Simulation summary

transition-state theory on HSE06-D3(BJ)//r²SCAN+rVV10 run on H-covered GaP(001)-2×2, reaction SiH4(g) + H* → SiH3* + H2(g) (exchange with a surface group; the molecule's H atom bonds to the surface group's H atom, and the rest of the molecule stays on the surface) at a surface P atom, one H on each dimer, 1.18 nm² cell (remark: not checked against measurements) finished: log10 r (r in s⁻¹ per free site), from the gas phase at 1 Torr and 400 °C = -5.1, log10 r (r in s⁻¹ per free site), from the gas phase at 1 Torr and 550 °C = -3.6, log10 r (r in s⁻¹ per free site), from the gas phase at 1 Torr and 700 °C = -2.5, log10 k (s⁻¹) for barrier crossing from the adsorbed state, 400 °C = 1.2, log10 k (s⁻¹) for barrier crossing from the adsorbed state, 550 °C = 3.1, log10 k (s⁻¹) for barrier crossing from the adsorbed state, 700 °C = 4.4
harmonic transition-state theory on r²SCAN+rVV10//rev-vdW-DF2 run on COOH* → CO* + OH* on Rh(211) (remark: the same calculation in rev-vdW-DF2 missed its lab check on barriers; the slab's lower magnetic state isn't used) finished: log10(k_1/s⁻¹), forward step, T = 200 °C = 8.1, log10(k_1/s⁻¹), forward step, T = 300 °C = 9.1, log10(k_1/s⁻¹), forward step, T = 400 °C = 9.8, log10(k_rev/s⁻¹) at 300 °C, per site at unit coverages = -1.2
optB88-vdW//rev-vdW-DF2 run on the reaction MoI3* → MoI2* + I* on Si-terminated Mo3Si(110) (remark: this method puts whole depositions too far uphill) finished: reaction energy with each species adsorbed separately = 0.12 eV
HSE06 on r²SCAN geometries run on low-density non-crystalline InGaZnO₄ (mass density 4.75 g/cm³), O atom (bonded to 2 In and 1 Ga; 2.92 Å from the defect) at interstitial H (charge -1; as a hydroxyl; nearest metals In at 2.6 Å, Zn at 2.7 Å, In at 2.7 Å, Ga at 3.0 Å and Ga at 3.1 Å) (remark: such values missed their lab check; a learned potential made the glass; metals trap two of the electrons, and in HSE06 such forms are almost never as stable as charge +1) finished: C_Q(¹⁷O) = 5.41 MHz
r²SCAN on HSE06 geometries run on diamond cubic Si (Fd-3m), Ge on Si's site next to interstitial C, charge -1, spin 1/2, about Cs symmetry finished: sum of C atomic spin populations = 0.02 electrons, sum of Ge atomic spin populations = 0.00 electrons, sum of Si atomic spin populations = 0.98 electrons
ωB97M(2)//PBE0-D3(BJ) run on gas-phase reaction GeH3(NEt2) → GeH2 + HNEt2 (remark: not checked against measurements) finished: enthalpy of activation, ΔH‡, at T = 298 K for one step = 216.3 kJ/mol
LAK run on SrPtGe (P2₁3), crystal structure from r2SCAN finished: Sharvin conductance per unit area through the (001) plane = 0.169 ×10¹⁵ S/m², Sharvin conductance per unit area through the (110) plane = 0.182 ×10¹⁵ S/m², Sharvin conductance per unit area through the (111) plane = 0.189 ×10¹⁵ S/m²
transition-state theory on optB88-vdW//r²SCAN+rVV10 run on amorphous HfO2 with 6.7 OH per nm², carrying the product of MoOCl4 → MoOCl3* + Cl*, reaction MoOCl3* + H2 → MoHCl3(OH)* (with further changes of bonds), 1.19 nm² cell, gas at 10 Pa (remark: not checked against measurements; one patch of a glass that a learned potential made; other bonds change too; the precursor's own reaction is doubtful; the reference surface relaxed to a lower form; with estimated vibrations) finished: lg(k/s⁻¹) for the reaction starting from the adsorbed state, 250 °C = -8.3
r²SCAN+rVV10 run on an O vacancy near the interface of amorphous Al2O3 on amorphous InGaZnO4, 0.4 Å into the amorphous Al2O3 from interface 2, total charge 0, reaction: the O vacancy + H2 → 2 H on its cations (remark: one path at one site in one model; the H2 is bound to the site; not checked against measurements) finished: reverse reaction barrier = 0.99 eV
r²SCAN+rVV10//rev-vdW-DF2 run on reaction Al(N(CH3)2)2(Me-amd)* → Al(N(CH3)2)2* + Me-amd* on Al-terminated RuAl(100), Me-amd: N,N'-dimethylacetamidinate (remark: this method puts whole depositions too far uphill) finished: reaction energy with each species adsorbed separately = -0.11 eV
rev-vdW-DF2 run on SiCl2N(CH3)2 adsorbed on Ni-terminated δ-Ni2Si(100) (axes b < a < c) finished: nearest surface Ni distance from adsorbate N = 2.02 Å, nearest surface Ni distance from adsorbate Si = 2.22 Å, adsorbate C–N bond length = 1.48 Å, adsorbate N–Si bond length = 1.83 Å, adsorbate Si–Cl bond length = 2.10 Å
r²SCAN+rVV10 run on polar orthorhombic (Pca21) ZrO2 with Zn on 3.12% of the cation sites and compensating vacancies on 1.56% of the O sites, (111) film at -2% biaxial strain, one quasi-random Zr31ZnO63 cell finished: average Bader charge of Zn = 1.37 e, average Bader charge of Zr = 2.68 e, average Bader charge of O = -1.34 e